{"compound": "Na5Ni3O8", "space_group": "C2/m", "method": "r2SCAN meta-GGA", "share of O p in the valence edge [%]": 68}
{"compound": "matlockite-type lanthanum oxide chloride", "method": "r2SCAN+rVV10", "share of O p in the valence edge [%]": 75}